First-principles data

r2SCAN+rVV10 on rev-vdW-DF2 geometries gives an ordered monolayer of the phosphonic acid C6H2F5O3P (R-PO(OH)2 → RPO3H* + H*, R = pentafluorophenyl, H* on a surface anion) on pristine (101̄0) face of AlN (remark: this kind of calculation missed its lab check; at one density or more, protons moved, so the layer isn't quite the equation's product; at one density or more, the molecules pull a cation off the surface, and may etch it) a packing density with the lowest energy per molecule among 2.59, 3.24 and 4.32 of 3.24 molecules/nm².
r2SCAN meta-GGA predicts that polar orthorhombic (Pca21) HfO2 with Ti on 12.5% of the cation sites ((001) film at -2% biaxial strain, one quasi-random Hf28Ti4O64 cell, uniform polarization reversal with oxygen crossing the cation planes, through Pbcm) (remark: not checked against measurements) has a polarization switching barrier of 129.3 meV per formula unit, an energy of the switched state relative to the initial state, with the dopant sites unchanged of -0.1 meV per formula unit and a Ps = ΔP/2 along the c axis of 67.6 μC/cm².
r2SCAN+rVV10 predicts that the band of the symmetric N-C stretch of CH3 bonded to N (mixed with the rock of CH3 bonded to N; one mode per cell) at the reacting site after the step N-H* + SiMe3(NMe2) → N-SiMe2(NMe2)* + CH4 on NH₂/NH-terminated β-Si₃N₄(0001) (6.0 NH₂ nm⁻², 6.0 NH nm⁻²) (in-plane cell area of 1.5 nm²) (remark: the product may have lower forms) has a contribution of the assigned motion to the band of 60 %.
DFT (PBEsol) predicts that the band of the Ga-N stretch of NH2 bonded to Ga (one mode per cell) at the reacting site after the step N-H* + SiMe3(NMe2) → N-SiMe3* + HNMe2 on NH₂/H-terminated GaN(101̄0) (one NH₂ on each surface Ga, one H on each surface N) (in-plane cell area of 1.0 nm²) (remark: not checked against measurements; another conformer than in r2SCAN+rVV10; the product may have lower forms) has a surface-normal component of the infrared intensity per cell of 7.9 km/mol.
r2SCAN with a full core hole gives an O atom (neighbours Ga at 1.85 Å (which has 4 O), Ga at 1.90 Å (3 O), In at 2.16 Å (5 O); 2.93 Å from the defect) at an O vacancy (charge 0; the missing O was bonded to 1 In, 1 Ga and 1 Zn; nearest metals Ga at 1.6 Å, Zn at 1.6 Å, In at 1.9 Å, Ga at 3.5 Å and Ga at 3.6 Å) in a-InGaZnO₄ (cooling rate 3 K/ps) (broadening of 1 eV, energy axis shifted so the ZnO peak matches experiment) (remark: not checked against measurements; a learned potential made the glass) an O K-edge σ_abs at peak 1 of 3 of 1.20 Mb, a maximum cross-section σ_max of O K-edge absorption peak 2 of 3 of 0.87 Mb and an O K-edge XANES peak cross-section (peak 3 of 3) of 0.53 Mb.
r2SCAN on HSE06 geometries gives Si-site Cd in alpha-quartz SiO₂ (space group P3₂21) (charge +1, spin 3/2, about C1 symmetry, nucleus: Si with 4 O at 1.60 to 1.67 Å, 1.67 Å from the atom with the most spin) (remark: a lower, rearranged state exists; the isotropic part lacks core polarization) a Si-29 contact hyperfine constant of 11.4 MHz and an anisotropic part b of the silicon-29 hyperfine interaction (where A∥ = a + 2b) of 0.44 MHz.
r2SCAN+rVV10 gives wurtzite Al0.67Sc0.33N with Y on 16.7% of the cation sites ((0001) film at +2% biaxial strain, one quasi-random Al24Sc16Y8N48 cell, uniform polarization reversal through the layered hexagonal structure) (remark: this method missed its lab check; real films switch at far lower fields) an Ec (intrinsic, max. path slope, forward) of 12.0 MV/cm and an intrinsic coercive field for backward switching, from the steepest slope of the energy path of 12.2 MV/cm.
DD-r2SCAN predicts that Zn-site Sb in ZnTe (spin state with total moment 0 μB for defect charge +1 and 1 μB for defect charge 0) (remark: one vibration describes it poorly; from an extrapolated curve; such barriers missed their lab check, and real ones can be far lower) has an electron capture barrier Eb (classical, CCD, initial charge state q = +1) of 0.06 eV.
r2SCAN+rVV10 on rev-vdW-DF2 geometries gives an ordered monolayer of the phosphonic acid C6H2F5O3P (R-PO(OH)2 → RPO3H* + H*, R = pentafluorophenyl, H* on a surface anion) on rutile SnO₂, clean (110) surface (remark: this kind of calculation missed its lab check; sensitive to the slab's thickness; at one density or more, protons moved, so the layer isn't quite the equation's product) a packing density with the lowest energy per molecule among 1.86, 2.33 and 3.11 of 1.86 molecules/nm².
r2SCAN+rVV10 gives a shorted ferroelectric capacitor with P4mm PbZr₀.₅Ti₀.₅O₃(001) meeting the terminal Ni plane of NiAl(001) at both interfaces (16 cation planes thick, ending in (Zr,Ti)O2 below and PbO above, ordered alloy, CsCl-type NiAl strained to fit the film, abrupt single-domain model, polarized toward the top interface, planes counted from the interface that the polarization points away from) (remark: not checked against measurements) a layer-resolved density of states at EF for cation layer 7 of 2.2e-06 per eV per cation, a layer-resolved density of states at EF for cation layer 8 of 5e-06 per eV per cation, a layer-resolved density of states at EF for cation layer 9 of 1.9e-06 per eV per cation, a layer-resolved density of states at EF for cation layer 10 of 3.6e-05 per eV per cation, a layer-resolved density of states at EF for cation layer 11 of 4.5e-05 per eV per cation and a layer-resolved density of states at EF for cation layer 12 of 0.00041 per eV per cation.
harmonic transition-state theory on RPBE//rev-vdW-DF2 gives the reaction TiCl4* → TiCl3* + Cl* on Al-terminated γ-TiAl(110) precovered with 6.6 C2H5 per nm² (1.37 nm² cell) (remark: the saddle has no imaginary mode on a rigid slab; the surface itself rearranges; the layer rearranges into a higher form than its reference, and a lower one may exist; may include a further rebuilding of the surface; may be too fast, as any rise to the separated fragments isn't counted) a log10 of the reactive sticking coefficient at 300 °C, neglecting site blocking by the layer of -26.5.
harmonic transition-state theory on rev-vdW-DF2 gives the reaction MoOF4* → MoF4* + O* on Mo(110) precovered with 14.3 Al per nm² (1.12 nm² cell) (remark: this method missed its lab check on clean surfaces' barriers; an adsorbed state may be short-lived; it may split as it lands; the barrier may be far too high, as the path may not begin at the reactant's lowest pose; the barrier may be far too high, as the top wasn't joined to the reactant; no saddle, as the path falls straight to the products; may be too fast, as any rise to the separated fragments isn't counted) a log₁₀ of the forward rate constant kf (s⁻¹) at 200 °C of 8.0, a log₁₀ of the forward rate constant kf (s⁻¹) at 300 °C of 8.7 and a log₁₀ of the forward rate constant kf (s⁻¹) at 400 °C of 9.2.